Crystal	Symmetry	System	Functional	Remark	Valence band maximum below the vacuum level [eV]
PbGe2Br6	C2/m	sheet, 3 layers	DFT-r2SCAN	-	6.7
Ga3InBP5	R3m, No. 160	(11-20) surface, 5.7 Å thin film	DFT-PBEsol	doubtful: the cells may differ in a second way, such as a distortion that only some of them made, so their differences needn't come from the stated change	5.0
SnCaF6	Fm-3m, No. 225	(0 0 1) surface, 4.2 Å thin film	DFT (LDA)	-	9.2
lanthanum scandate (LaScO3)	P-6m2, No. 187	(11-20) surface, 8.9 Å thin film	DFT-PBEsol	-	4.7